Calculated properties

amorphous In-Ga-Zn oxide (In:Ga:Zn = 2:2:1), O atom (bonded to 3 In and 1 Ga; 3.66 Å from the defect) at interstitial H (charge +1; as a hydroxyl; nearest metals In at 2.6 Å, Ga at 2.6 Å, In at 2.7 Å, Ga at 2.7 Å and Ga at 3.0 Å) / LAK on r2SCAN geometries (remark: such values missed their lab check; a learned potential made the glass) / ¹⁷O quadrupolar coupling constant C_Q 3.30 MHz
Cu_ML/Ir(111) (pseudomorphic) / DFT-PBEsol (remark: the added element's arrangement is assumed) / electron work function 4.92 eV
aqueous [Mg(NH2OH)(OH)(H2O)4]⁺, octahedral, singlet, ligand bound by 1 amine N, protonated at O on N; ligand, in any protonation state: hydroxylamine / B3LYP-D4/C-PCM with 12 explicit outer waters / average distance from magnesium to the coordinated amino nitrogen 2.251 Å / average magnesium–hydroxide bond distance 2.039 Å / mean Mg–O(water) bond distance 2.117 Å / nHB donated to outer-shell waters 8 / nHB accepted from outer-shell waters 4
O vacancy with extra NH, near the a-HfO2/a-InGaZn4O7 interface, 0.6 Å deep in a-InGaZn4O7, measured from interface 1 / hybrid DFT (HSE06) (remark: one site in one model; a nearby site is lower; a lower state of another sort isn't counted; includes a wider rearrangement of the stack; a lower structure may be missing; not checked against measurements) / energy released on capture of a gas-phase NH radical (EF = E_VBM + Eg in amorphous InGaZn4O7) 4.34 eV
one Li atom on free-standing graphene with a divacancy / RPBE on r2SCAN+rVV10 geometries (remark: not checked against measurements) / barrier to cross the sheet from its landing position 1.51 eV
the reaction CH3CH(CH2)CH3* → CH3C(CH2)CH3* + H* on Al/Ir-terminated IrAl(110) / harmonic transition-state theory on RPBE//rev-vdW-DF2 / log10 of the rate constant of the forward reaction in s⁻¹ at 200 °C 7.6 / log10 of the rate constant of the forward reaction in s⁻¹ at 300 °C 8.6 / log10 of the rate constant of the forward reaction in s⁻¹ at 400 °C 9.3 / log10 of the reverse rate constant in s⁻¹ at 300 °C, per site at unit coverages 4.9
alpha-MoTe2, point defect Ge_Te / DD-RSH-CAM (remark: a further charge may be stable) / highest stable defect charge state 0.00 e
CsCl-type OsAl(110) with one adsorbed F atom per cell, 102 Å² surface cell / DFT (r2SCAN) (remark: not checked against measurements; the bare face reconstructs in this cell) / k∥-conserving fraction of electron reflection 0.45 / interband reflection fraction for electrons 0.43
near-interfacial V_O in an amorphous La2O3/SiO2 bilayer, both layers amorphous, 0.5 Å into the amorphous La2O3 from interface 1, total charge 0, reaction: the O vacancy + H2 → 2 H on its cations / RPBE (remark: one path at one site in one model; not checked against measurements) / forward reaction barrier 0.13 eV / reverse activation energy 0.88 eV / ΔE = E_final − E_initial -0.75 eV
SiCl3CH3/TiSi(210) (Si termination, lattice parameters b < c < a) / rev-vdW-DF2 (remark: this method missed its lab check) / adsorbate binding energy (negative = attractive) -0.62 eV / reaction energy of formation from gaseous CH4, SiH4, HCl and H2 -3.00 eV
Ta-terminated rock-salt TaN(111) / C54 TiSi2(001) junction, stacking order from bottom to top, 7:3 coincidence of surface cells, maximum strain 0.3%, 18° twist between close-packed rows of successive crystals, axes chosen so that a < b < c / DFT (r2SCAN) (remark: an idealized interface) / interlayer spacing (between the lower TaN and the upper TiSi2) 2.25 Å / min. interfacial d(N-Si) (bottom TaN to top TiSi2) 3.52 Å / min. interfacial d(N-Ti) (bottom TaN to top TiSi2) 3.75 Å / min. interfacial d(Ta-Si) (bottom TaN to top TiSi2) 2.48 Å / min. interfacial d(Ta-Ti) (bottom TaN to top TiSi2) 2.67 Å
the reaction AlH(N(CH3)3)* → Al(N(CH3)3)* + H* on Pt(111) / rev-vdW-DF2 (remark: this method puts whole depositions too far uphill; a pose with a barely broken bond is lower) / reaction energy E_rxn, non-interacting separate adsorbates -0.79 eV